CsMo$_{2}$O$_{3}$(PO$_{4}$)$_{2}$ in P2$_{1}$/c / HSE / calculated band gap 2.5 eV
SrCd$_{2}$MnF$_{8}$ in I-4 / HSE / calculated band gap 4.3 eV